First-principles data

## monoclinic HfO₂(1̄11):S (5.3 S per nm² in place of O, initially bare), recoil ejection of HfS3 from the surface, single trajectory, E_recoil = 17.5 eV, HfS₃ with its bridging ligands kicked collectively along the outward normal, 3 Hf–O + 5 S–Hf bonds to the surface, Hf depth 1.44 Å below the top atom, cell area 1.31 nm², 0 K, leaving fragment = kicked atoms + ligands still attached − any lost
r2SCAN molecular dynamics results
E⊥ of the departing fragment at 15.54 fs: 14.63 eV
E⊥ of the departing fragment at 34.06 fs: 10.02 eV
E⊥ of the departing fragment at 53.74 fs: 6.69 eV
E⊥ of the departing fragment at 77.72 fs: 4.47 eV
E⊥ of the departing fragment at 107.72 fs: 4.31 eV
E⊥ of the departing fragment at 137.72 fs: 3.26 eV